Simulation summary

At the r2SCAN meta-GGA level, cubic HfRe (Pm$\bar{3}$m) shows a shear modulus of 83 GPa and a Young's modulus of 222 GPa.
According to r2SCAN meta-GGA, SrZn(CO3)2 (P-421m) has a strain at the best match to Ge(001) that keeps its symmetry of 0.5 %.